amorphous SiO2 with 4.1 OH per nm², reaction O-H* + MoCl5 → O-MoCl4* + HCl at a full inhibitor layer of tris(dimethylamino)(methyl)silane (bound by SiMe(NMe2)3 + H* → SiC5H15N2* + C2H7N; 1.4 per nm²), 1.45 nm² cell by r2SCAN+rVV10 (remark: not checked against measurements; one patch of a glass that a learned potential made; the slab has a lower form) => reaction energy (from the separated reactants to the separated products) -0.21 eV
amorphous InGaZnO4 with a low mass density of 4.75 g cm⁻³, O atom (bonded to 1 In, 2 Ga and 1 Zn; 3.84 Å from the defect) at interstitial H (charge -1; as a hydroxyl; nearest metals Ga at 2.5 Å, Zn at 2.7 Å, In at 2.8 Å, In at 3.1 Å and In at 3.1 Å) by HSE06 on r2SCAN geometries (remark: such values missed their lab check; a learned potential made the glass; metals trap two of the electrons, and in HSE06 such forms are almost never as stable as charge +1; includes a lasting rearrangement of the glass) => quadrupole coupling C_Q of ¹⁷O -3.52 MHz
pristine monoclinic HfO2(-111), surface Hf atom (bonded to 6 O, and to Cl of the adsorbate; 1.3 Å below the adsorbate-free surface's top heavy atom; one of 2 alike) beside intact adsorbed BCl3, coverage 0.76 per nm² by HSE06 ΔSCF on r2SCAN+rVV10 geometries (remark: its lab check passed, but had no case like this; less sure for a transition metal in a compound) => core-level Hf 4f7/2 binding-energy shift (relative to the substrate's own line) 0.15 eV
sapphire (Al2O3), vacancy on the Al sublattice (VAl), charge +3, spin 2, about C1 symmetry, nucleus: Al with 6 O at 1.82 to 1.94 Å, 1.9 Å from the atom with the most spin by DD-PBE0 on HSE06 geometries (remark: a lower, rearranged state exists; the state is in doubt; the ground state is unsure) => quadrupole coupling eQVzz/h of ²⁷Al -3.27 MHz, net spin on the atom (in its Voronoi cell) -0.010 electrons
decomposition of SiH3SiHSiH3* into SiH3SiH* + SiH3* on the Si-terminated (021) facet of TiSi2 in the C49 structure (cell axes a < c < b) by r2SCAN+rVV10//rev-vdW-DF2 (remark: not checked against measurements) => reaction energy (each species adsorbed separately) -0.79 eV
C2H6* → 2 CH3* on Si-terminated CoSi2(111) by RPBE//rev-vdW-DF2 (remark: only an estimate, as no saddle converged) => energy of the transition state relative to the gas-phase reactant 2.48 eV
CH2C(O)CHCO adsorbed on the Rh(111) surface by rev-vdW-DF2 => net Bader charge on the adsorbate -0.81 e, work function change on adsorption (one adsorbate per 1.01 nm²) -0.18 eV, highest harmonic wavenumber of the adsorbate 3102 cm-1
the reaction cyclo[CCCCH(O)CH]* → CCHCH(O)CC* on Ru(10-15) by harmonic transition-state theory on RPBE//rev-vdW-DF2 => log10 of the forward rate constant in s⁻¹ (200 °C) 4.9, log10 of the forward rate constant in s⁻¹ (300 °C) 6.3, log10 of the forward rate constant in s⁻¹ (400 °C) 7.3, log10 of the backward rate constant in s⁻¹ (300 °C) 1.1